| crystal | space group | case | theory | remark | result |
|---|---|---|---|---|---|
| Nb8Co12GaSiGe2 | P3m1, #156 | - | DFT-r2SCAN | - | calculated density 9.123 g/cm^3; mean nearest-neighbour (NN) spacing 2.474 Å; unit-cell parameter a 4.848 Å; lattice parameter c 15.15 Å; average bond length from Si to its 6 closest atoms 2.331 Å; average bond length from Ga to its 6 closest atoms 2.402 Å |
| Pd5InSe | P4/mmm | Sn substituting for In, 1 in 4 | MACE-MPA-0 (machine-learned potential) | - | ΔE_sub 0.01 eV |
| Rb2AgNiF6 (rubidium silver nickel fluoride) | Fm-3m, #225 | (110) facet, 8.9 Å film | DFT-HSE06 | - | magnetization M 0.10 μB per atom |
| HfMo3S4Te2Se2 | Cm, #8 | - | DFT-r2SCAN | - | average bond length from Hf to its 6 closest atoms 2.623 Å; average bond length from Mo to its 6 closest atoms 2.551 Å |
| Co-Cu-Sn compound CoCuSn4 | P4/mmm, #123 | Mn atom occupying a Cu lattice site (Mn_Cu), 1 in 4 | DFT (LDA) | doubtful | total magnetic moment per cell 2.81 μB |
| CoAu2Zn5 | I4/mmm | (100) surface, 5.9 Å film | r2SCAN+rVV10 | - | DOS within ~0.2 eV of EF 0.382 states/eV per atom |
| SrCuInSe3 (strontium copper indium selenide) | P2_1/m, #11 | (010) facet, 6.1 Å film | r2SCAN+D3(BJ)-ATM | - | electron affinity χ 3.34 eV |
| RbAuSeS2(100) slab | C2/c, #15 | 12.1 Å film | rev-vdW-DF2 | doubtful: the cells may differ in a second way, such as a distortion that only some of them made, so their differences needn't come from the stated change | calculated minimum direct band gap 1.655 eV |
| AlB2-type ZrB2 | - | Ga atom occupying a Zr lattice site (Ga_Zr), 1 in 8 | r2SCAN+SOC | - | ΔE_sub 5.39 eV |
| Hf2TaSSe5 | - | Bi substituting for Ta in a sheet, 1 in 5 | PET-OMat-S (machine-learned potential) | - | ΔE_sub 1.56 eV |
| La-Ga-Al compound La4Ga2Al | R-3m, #166 | Cu atom occupying a Ga lattice site (Cu_Ga), 1 in 8 | DFT-r2SCAN | - | DOS within ~0.4 eV of EF 0.876 states/eV per atom |
| La2MnZnN (lanthanum manganese zinc nitride) | P4/mmm, #123 | neutral La vacancy defect (v_La), 30-atom cell, from the pure elements | AM05 | doubtful: it includes the strain energy of another functional's geometry | ΔEf 3.81 eV |
| CsPSSe2 | Immm | (110) surface, 5.7 Å film | DFT-HSE06 | - | calculated energy gap 2.73 eV |
| Li2TlI3 (lithium thallium iodide) | P-4m2, #115 | - | MACE-MPA-0 (machine-learned potential) | - | average volume per atom 35.7 Å³/atom |
| CsBC4N4 | C2/c | neutral C vacancy, 40-atom cell | DFT-HSE06 | - | calculated maximum gap around the Fermi energy 5.251 eV; calculated ε(lowest unoccupied) − ε(highest occupied) 5.251 eV; total magnetic moment per cell 2 μB; largest on-site spin moment 1.165 μB |
| Ni-Au compound NiAu2 | I4/mmm, #139 | (110) facet, 6.0 Å film | DFT-HSE06 | doubtful: it includes the strain energy of another functional's geometry | surface energy γ 1.31 J/m² |